First-principles data

a free-standing (110) film of 8 cation layers cut from monoclinic (P21/c) HfO2 (with 3 H2O taken up on each face per 38 Å² cell) was studied in PBEsol on r2SCAN+rVV10 geometries (remark: not checked against measurements; sensitive to the arrangement of H), where its abs. face-to-face vacuum-level offset equals 0.01 eV.

Within PBEsol on r2SCAN+rVV10 geometries, a free-standing (100) film of 6 cation layers cut from monoclinic (P21/c) ZrO2 (with 1 HF taken up on each face per 28 Å² cell) (remark: not checked against measurements; sensitive to the arrangement of H) is found to have an abs. face-to-face vacuum-level offset of 0.00 eV.

Within PBEsol on r2SCAN+rVV10 geometries, a T-phase (P42/nmc) Hf0.5Zr0.5O2 (101) film with 5 layers of metal ions and vacuum on both sides (2 H2O adsorbed on each side of the slab per 45 Å² cell, Hf and Zr on alternating planes, indexed to a 3.6 × 3.6 × 5.2 Å bulk cell) (remark: not checked against measurements; it may have no barrier to the lower form; sensitive to the arrangement of H; only metastable) is found to have an abs. face-to-face vacuum-level offset of 0.42 eV.